[r2SCAN+rVV10] pristine (-111) facet of m-ZrO₂, surface Zr atom (bonded to 5 O, and to C of the adsorbate; 0.9 Å below the adsorbate-free surface's top heavy atom) beside the adsorbed product of the step ZnEt* → Zn* + Et* (earlier: ZnEt2 dissociates at its bond to Et), 0.75 nm⁻² coverage (remark: the product may have lower forms): distance from Zr to its nearest bonded O neighbour = 1.97 Å, longest Zr-O bond distance = 2.21 Å, interatomic distance of the Zr-C bond (substrate to adsorbate) = 2.88 Å